Pd₂Co₃Fe₅(101) surface in P4/mmm, 8.1 Å thin film by r2SCAN -> surface energy γ 2.39 J/m2
InHg₂SrSb in C2/m by PET-OMAD-S (machine-learned potential) -> ΔHf -0.41 eV per atom